Calculated properties

PBEsol predicts that ZnCdRb2F6 (Fm-3m) has a mean electron effective mass of 0.42 electron masses.
LDA predicts that Zn2CdTe3 (P31m) has a mean electron effective mass of 0.08 electron masses.
r2SCAN gives Mg6TeS4Se (Cm) a mean electron effective mass of 0.25 electron masses.
HLE16 gives Hg2Te2SeS3 (Cm) a mean electron effective mass of 0.52 electron masses.
PBEsol gives Mg3BeP2N6 (P1) (remark: doubtful) a mean electron effective mass of 0.44 electron masses.
MGGAC predicts that BiInSb2O6 (Pc) (remark: doubtful) has a mean electron effective mass of 0.75 electron masses.
rev-vdW-DF2 predicts that Zn2AgI5 (P1) has a mean electron effective mass of 0.28 electron masses.
r2SCAN gives IrCdRbH6 (F-43m) a mean electron effective mass of 1.04 electron masses.